With DFT-r2SCAN, we obtain for Al substituting for Si (4-fold site) in Sr2Zn4GeSi3 [P-4m2] (1 in 12) an a-axis lattice constant of 4.294 Å, a c of 10.54 Å, a ⟨d⟩ from the doped site to its 4 NNs of 2.620 Å and a per-atom volume change ΔV/V0 of 0.285 %.
With DFT-r2SCAN, we obtain for substitutional Ga on the Ta site in anti-CdI2-type Ta2C (16.7% Ga-doped) an electronic DOS in a window of about ±0.4 eV centered on the Fermi energy of 0.353 states/eV per atom.
With HSE06+D3(BJ), we obtain for substitutional O on the F site (next to 1 As) in CuAsF5 [No. 15] (1/20 substitution) (remark: not the ground state) a computed HOMO-LUMO gap of 1.828 eV, a net spin magnetic moment per cell of 4.999 Bohr magnetons and a max. atomic spin moment ms of 1.047 Bohr magnetons.
With DFT-PBEsol, we obtain for Sr2P [No. 227] (remark: without LO-TO splitting) a maximum zone-center phonon frequency (no LO-TO splitting) of 263 1/cm.
With r²SCAN+rVV10, we obtain for As at a substitutional site in hcp Co (1/36 substitution) an energy of substitution of 0.06 eV.
With DFT-PBEsol, we obtain for a neutral H interstitial in Cd4HgTe5 [Cm] (30-atom cell, from the pure elements) (remark: doubtful) a defect formation energy of 1.27 eV.
With DFT-r2SCAN, we obtain for Co4SrBaP8 [No. 123] a density of 5.014 g/cm3, a mean nearest-neighbour distance of 2.303 Å, an a-axis lattice constant of 6.577 Å, a c of 5.424 Å, a mean nearest-neighbour (NN) distance of barium for a coordination number of 24 of 3.469 Å and a mean nearest-neighbour (NN) distance of strontium for a coordination number of 24 of 3.466 Å.
With DFT-HSE06, we obtain for the (100) face of Al2Au2Sr [No. 139] (6.5 Å slab) an electronic DOS in a window of about ±0.2 eV centered on the Fermi energy of 0.401 states/eV per atom.
With DFT-r2SCAN, we obtain for the (100) face of RhLaNP [No. 129] (3.9 Å slab) an ionisation energy of 2.98 eV.
With DFT-r2SCAN, we obtain for BaGe3TeSe3 [No. 8] a computed bandgap energy of 0.57 eV.
Calculations on Al4Pt7Pd5 [No. 38] with DFT-r2SCAN (remark: doubtful: it includes the strain energy of another functional's geometry) yield a mixing enthalpy with respect to P4/mbm Pt3Al and P4/mbm Pd3Al of -8.914 meV/atom.
Calculations on a neutral missing O atom in TlNaO2 [No. 194] (32-atom cell, μi = μi(pure element)) with DFT-r2SCAN yield a defect formation energy of 2.52 eV.